Hf₅Te (C2/m) by r²SCAN → mean bond length between the Hf site and its 10 nearest neighbours 3.122 Å